[MACE-MPA-0 (machine-learned potential)] Ga3SbS4 (I4/mmm, No. 139), (100) face, 8.1 Å film: surface energy = 0.04 J/m²